According to HSE06 on r2SCAN+rVV10 geometries, a vacuum-separated Hf0.5Zr0.5O2 (010) slab containing 2 cation planes and constructed from the non-centrosymmetric orthorhombic structure (space group Pca2_1) (polarization along the c axis, alternating Hf/Zr layers, bare surfaces) (remark: this method missed its lab check; it may have no barrier to the lower form; only metastable; the k-mesh can miss a band edge) has an ionisation energy I from bulk Ev (mean of top and bottom faces) of 8.02 eV.
At the one-shot HSE06 on r2SCAN+rVV10 orbitals and geometries level, an M-phase (P21/c) HfO2 (-111) film with 6 layers of metal ions and vacuum on both sides (after adsorption of 2 H2O per 44 Å² on each of the two surfaces) (remark: not checked against measurements; sensitive to the arrangement of H; the k-mesh can miss a band edge) shows an IP (average of both sides) of 7.24 eV, a depth of the conduction band minimum below the vacuum level, averaged over both faces of 1.43 eV and a computed bandgap energy (counting any surface states) of 5.81 eV.